Simulation summary

Crystal, Space group, System, Method, Remark, Result
[NbOF2(OH)2(H2O)]⁻ + HF = [NbOF3(OH)(H2O)]⁻ + H2O (aqueous), -, -, PBE0-D3(BJ)/SMD//B3LYP-D4 with no outer waters, "not checked against measurements, and ωB97M-V/SMD's mean absolute error on binding constants is 8.1 log units", logarithmic equilibrium constant log K at 25 °C 10.5
wurtzite AlN alloyed with La at 16.7% of the cation sites, -, "film orientation (0001), biaxial strain +1%, one Al40La8N48 SQS, switching path: uniform, via layered hexagonal", DFT-PBEsol, the same calculation in r2SCAN+rVV10 missed its lab check; real films switch at far lower fields, "E_c (intrinsic, max. path slope, forward) 32.7 MV/cm; intrinsic switching field from the maximum slope of the energy path, backward 31.0 MV/cm"
bare (110)-oriented tungsten surface, -, "ordered monolayer of the sulfonic acid C6H6O3S (R-SO3H → RSO3* + ½ H2, R = phenyl), coverage 4.72 molecules nm⁻², 2 per surface cell", BEEF-vdW on rev-vdW-DF2 geometries, this kind of calculation missed its lab check; such changes were mostly too negative, work-function modification Δϕ due to the coating -3.14 eV
cyclo[C(CH2CH3)CH2CH2CH2CH] adsorbate on Ni-terminated Ni2Si(100) in the δ phase (setting with b < a < c), -, -, detailed balance with unit sticking on rev-vdW-DF2, this method missed its lab check on binding energies, log10 of the desorption rate constant in s⁻¹ at 200 °C 1.2; log10 of the desorption rate constant in s⁻¹ at 300 °C 4.2; log10 of the desorption rate constant in s⁻¹ at 400 °C 6.3
wurtzite GaN alloyed with Lu at 8.33% of the cation sites, -, "(0001) growth plane, 0% biaxial strain, disorder represented by a single quasi-random Ga44Lu4N48 supercell", DFT (LDA), the same calculation in r2SCAN+rVV10 missed its lab check, ε∞ (E ⊥ c) 5.83; ε_zz^∞ (z ∥ c) 6.00
"Hf0.25Zr0.75O2 in the polar orthorhombic phase (space group Pca2_1, No. 29) with uncompensated V_O on 4.69% of O sites", -, "fully relaxed, one Zr24Hf8O61 SQS, uniform switching through the tetragonal P4_2/nmc structure", DFT (LDA), the same calculation in r2SCAN+rVV10 missed its lab check; real films switch at far lower fields, "E_c (intrinsic, max. path slope, forward) 13.3 MV/cm; intrinsic switching field from the maximum slope of the energy path, backward 13.2 MV/cm"
a-InGaZnO4 cooled at a rate of 3 × 10¹² K/s, -, "O atom (bonded to 1 In, 1 Ga and 2 Zn; 2.77 Å from the defect) at an O vacancy (charge +2; the missing O was bonded to 3 In and 1 Zn; nearest metals In at 2.2 Å, In at 2.3 Å, In at 2.6 Å, Zn at 2.7 Å and Ga at 3.1 Å)", DFT (r2SCAN), "not checked against measurements; a learned potential made the glass; without the cell's charged background, about 0.2 eV higher per unit of positive charge; with the core hole its sign may differ", "O 1s binding energy shift in the initial-state approximation, relative to the O mean in the pristine film 1.01 eV; initial-state O 1s core-level binding energy shift relative to the same atom in the defect-free structure 0.57 eV"
hydrogen abstraction from CH3CH2OH* by iPr-amd* yielding CH3CH2O* and HiPr-amd* on the (111) surface of copper, -, "HiPr-amd: N,N'-diisopropylacetamidine, iPr-amd: N,N'-diisopropylacetamidinate", rev-vdW-DF2, not checked against measurements, reaction energy at infinite separation of the adsorbed species -0.28 eV
MoF6 on α-cristobalite SiO2(101) with 2.4 trimethylsiloxy and 2.4 OH groups per nm², -, "adsorbed without dissociation, 0.61/nm²", ωB97M-V//r2SCAN+rVV10, not checked against measurements; one of several forms of this termination, binding energy to the surface (negative if bound) -0.35 eV
diffusion of subsurface O toward the Al/Rh-terminated RhAl(110) surface, -, "surface coverage of 5.3 O atoms per nm², 4 per supercell, most weakly adsorbed atom going from its most favorable site no deeper than 2.15 Å to its most favorable surface site, the rest left on the surface", BEEF-vdW on rescaled rev-vdW-DF2 geometries, not checked against measurements, overall classical barrier height (ZPE excluded) 0.12 eV
SiHCl2(ads) → SiCl2(ads) + H(ads) on Si-terminated CoSi2(111), -, -, rev-vdW-DF2, not checked against measurements, reaction energy at infinite separation of the adsorbed species -0.17 eV
CH2C(O)CHCHC(CC)CC* → CH2C(O)CHCC(CC)CC* + H* on Ru(10-11), -, -, rev-vdW-DF2, -, "breaking C-H bond distance at the TS 1.61 angstrom; magnitude of the imaginary frequency at the transition state in the rigid-slab approximation 889 cm-1; q_ads(TS), net Bader charge -2.17 e; change in forward activation energy on including zero-point energy -0.16 eV"
CF3CO adsorbed on Rh(111) precovered with 4.0 N per nm², -, 1.01 nm² cell, r2SCAN+rVV10//rev-vdW-DF2, the same calculation in rev-vdW-DF2 missed its lab check on clean surfaces; the slab's lower magnetic state isn't used, ΔE_f [H2O(g)/CH4(g)/HF(g)/H2(g) reference] 3.95 eV; shift in adsorption energy vs. the clean surface (positive if weaker) 0.26 eV
In-Ga-O in the amorphous phase (In:Ga at. ratio 3:1), -, "O atom (bonded to 4 In; 3.17 Å from the defect) at interstitial H (charge +1; as a hydroxyl; nearest metals In at 2.5 Å, In at 2.6 Å, In at 2.8 Å, In at 2.9 Å and In at 2.9 Å)", HSE06 on r2SCAN geometries, such values missed their lab check; a learned potential made the glass, NQCC C_Q for ¹⁷O -0.86 MHz
hydrogenated a-SiCN containing 39 atom % H (Si36N22C28H54 supercell), -, "one NH3 molecule, one simulation cell's bottleneck, Si12C5N7 ring, centered 1.38 Å from the closest atom of the pristine glass, closest contact H···H = 1.83 Å", r2SCAN+rVV10, the glass is a bond-switching model; a lower path may be missing, hop distance over the barrier 7.2 angstrom; largest net host-atom displacement for the hop across the barrier 0.4 angstrom; single-hop migration barrier from the shallower site (coarser settings) 1.64 eV; E_m of that single hop from its lower-energy site (coarser settings) 1.71 eV
"Mo (110), bare", -, "reaction MoO2Cl2 → MoOCl2* + O* at a full inhibitor layer of butanal (bound by butanal → C4H7O* + ½ H2; 5.9 per nm²), cell footprint 1.54 nm², gas pressure set to 10 Pa", transition-state theory on rev-vdW-DF2//r2SCAN+rVV10, "not checked against measurements; from a constrained structure, not a true saddle; the adsorbed precursor is ionized, so this holds only at about one per cell; the rate leaves out the wait in a deeper state, so may be far too fast; the top may be a constrained point on the way into the layer; with estimated vibrations", "lg(r_net / s⁻¹) per site, competing pathways excluded, T = 250 °C -9.3; lg(r_net / s⁻¹) per site, competing pathways excluded, T = 400 °C -7.5; lg(r_net / s⁻¹) per site, competing pathways excluded, T = 550 °C -7.8"
Zn substituting for Ni at the Σ5 (310)[001] symmetric tilt grain boundary in CsCl-type NiAl, -, 1.29 solute atoms per nm², r2SCAN + Landauer transport, this method missed its lab check on pure metals' clean boundaries; may not be converged, "segregation-induced change in GB specific resistance 0.019 fΩ m²; areal resistance 0.594 fΩ m²; ⟨R⟩, average electron reflection probability 37.3 %; area-normalised Landauer conductance, G/A 0.6277 ×10¹⁵ S/m²"
interstitial-type H defect near the boundary of non-crystalline Al2O3 on non-crystalline SiO2, -, "site in a-Al2O3 at 2.1 Å from interface no. 1, bound to 1 O in the +1 state and to 2 Al in the -1 state", hybrid DFT (HSE06), one site in one model; a metastable level; its depth differs with its charge; this method missed its lab check; includes rebonding, vertical charge transition level above the VBM of amorphous Al2O3 (charge 0 → +1) -0.25 eV; reorganisation energy released in charge state +1 after vertical charge transition from 0 5.19 eV; ΔQ between the relaxed geometries of charge states +1 and 0 7.4 amu^½ Å
Cl substituting for Mo at the coincidence interface of tetragonal MoSi2(110) with bcc Ta(110), -, "on the Mo site 0.3 Å from the interface, 1 solute atom per 1.06 nm², 3:7 surface cell match, 24.7° rotation, Ta strained by 1.4% and -3.1%", DFT (r2SCAN), "not checked against measurements; an idealized interface, with no sites tried inside the Ta; a lower, rearranged form isn't counted", segregation energy relative to a substitutional site in bulk MoSi2 (negative = favorable segregation) -2.94 eV
gaseous InF3(PMe3), -, name: trifluoro(trimethylphosphine)indium, PBE0-D3(BJ)//ωB97X-D3(BJ), not checked against measurements, vertical ionization energy 10.31 eV; adiabatic ionization potential (cation consists of loosely bound fragments) 8.88 eV; adiabatic electron affinity 1.00 eV; anion vertical electron detachment energy (VEDE) 2.49 eV
"TiO2 (rutile phase, 16-f.u. supercell, 1 Ti replaced with Sn)", -, "stress-free, space group Fmmm, the ideal rutile cell's axes a ≤ b", DFT (LDA), not checked against measurements, unit-cell edge length a 4.565 angstrom; cell parameter along the b axis 4.565 angstrom; lattice parameter c 2.936 angstrom; cell volume divided by the number of formula units 30.59 Å^3; maximum angular distortion of the unit cell from 90° 0.1 degrees
a-TiO2 (4.1 OH/nm²), -, "reaction O-H* + Hf(NMe2)4 → O-Hf(NMe2)3* + HNMe2 (Hf(NMe2)4 = tetrakis(dimethylamido)hafnium) at a full inhibitor layer of butanethiol (bound by BuSH + OH* → C4H9S* + H2O; 2.7 per nm²), cell footprint 1.46 nm², gas pressure set to 10 Pa", transition-state theory on rev-vdW-DF2//r2SCAN+rVV10, "not checked against measurements; a lower path may exist; a surface atom is drawn up, over an unknown barrier; from a constrained structure, not a true saddle; one patch of a glass that a learned potential made; the top may be a constrained point on the way into the layer; with estimated vibrations", log10 of the forward rate constant from the adsorbed state (s⁻¹) at 250 °C 2.3
tetragonal perovskite PbTiO3, -, Mo_Pb center, DD-RSH-CAM, this charge state isn't settled, "d_NN(Mo–O) at q = +4 1.64 angstrom; Mo off-site displacement, q = +4 0.88 angstrom; d_NN(Mo–O) at q = +3 1.64 angstrom; Mo off-site displacement, q = +3 0.79 angstrom; d_NN(Mo–O) at q = +2 1.95 angstrom; Mo off-site displacement, q = +2 0.53 angstrom"
oxidative addition Ni(CO)3(g) + H2(g) → NiH2(CO)3(g), -, -, PBE0-D3(BJ)//ωB97X-D3(BJ), "the same calculation in ωB97M-V missed its lab check on transition metals' reaction enthalpies; a species has a lower, rearranged form; the path may end in a higher isomer of the product", enthalpy of reaction at 298 K 58.3 kJ mol⁻¹
a free-standing (001) film of 6 cation layers cut from polar orthorhombic (Pca21) HfO2, -, "polar axis c, 1×2 cell, with 2 × (OH⁻ added on the positive face and H⁺ added on the negative face), doped with 1 Y for Hf and 1 interstitial H per 52 Å² cell, dopants in the outermost cation layer at the polarization's positive face", r2SCAN on r2SCAN+rVV10 geometries, not checked against measurements; sensitive to the arrangement of H, change in vacuum-level offset upon doping (positive-polarization face minus negative-polarization face) -0.56 eV
"tetragonal (P42/nmc) ZrO2 with Al on 3.12% of the cation sites, Sc on 3.12% of the cation sites and compensating vacancies on 1.56% of the O sites", -, "stress-free, one quasi-random Zr30AlScO63 cell", r2SCAN+rVV10, -, effective number of nearest neighbors of O 3.3; average length of bonds to O 2.138 angstrom
amorphous In-Ga-Zn oxide (In:Ga:Zn = 1:3:2), -, "Ga atom (neighbours O at 1.84, 1.85 and 1.90 Å; H at 1.53 Å; nearest metal Ga at 2.83 Å; 1.53 Å from the defect) at an O vacancy holding one H (charge -1; as H on metal; the missing O was bonded to 3 Ga; nearest metals Ga at 1.6 Å, Ga at 1.8 Å, Ga at 2.1 Å, Ga at 3.4 Å and Ga at 3.6 Å)", LAK ΔSCF on r2SCAN geometries, "not checked against measurements; a learned potential made the glass; metals trap two of the electrons, and in HSE06 such forms are almost never as stable as charge +1; without the cell's charged background, about 0.2 eV higher per unit of positive charge", Ga 2p core-level binding energy shift relative to the Ga average in the defect-free film -0.50 eV
distorted cubic TaN(100) without adsorbates, -, "Si atom (bonded to 3 C and Cl) of intact adsorbed SiMe3Cl, areal coverage of 0.65 per square nanometer", r2SCAN on r2SCAN+rVV10 geometries, "the thin slab distorts; the surface is metastable, as it has a lower form; at best metastable, as a reacted form is lower", net Bader charge of the silicon atom in the ground state 2.79 e
SiCl4(ads) → SiCl3(ads) + Cl(ads) on Si-terminated NiSi2(111), -, -, rev-vdW-DF2, this method missed its lab check, "activation energy from the adsorbed reactant 0.61 eV; apparent activation barrier, referenced to the gas-phase reactant 0.21 eV"
"slab model of the tetragonal HfO2 (101) surface (P42/nmc, free-standing, 6 cation layers)", -, "indexed on a 3.6 × 3.6 × 5.2 Å cell, bare, doped with 1 Ti for Hf per 45 Å² cell, dopants in the middle layers", LDA on r2SCAN+rVV10 geometries, not checked against measurements, "dopant solution energy (rutile TiO2 consumed, monoclinic HfO2 formed) 0.193 eV per Ti; magnitude of the change in the vacuum-level step ΔE_vac due to doping 0.01 eV"
AlN, "F-43m, #216", "substitutional Y on the Al site at the (111) intrinsic stacking fault, charge state 0", r2SCAN (VASP), -, relaxation volume at a bulk-like site far from the fault plane 13.0 Å^3
"ZrO2 with the monoclinic P21/c structure, La acceptors on 12.5% of the cation sublattice, O-site vacancies (3.12%) providing charge compensation", -, "in-plane cell vectors of the polar phase's (001) plane scaled by +2% biaxial strain, own orientation of lowest energy, one special quasi-random Zr28La4O62 cell", r2SCAN+rVV10, -, average Born effective charge of La 4.30 e; average Born effective charge of Zr 5.25 e; average Born effective charge of O -2.65 e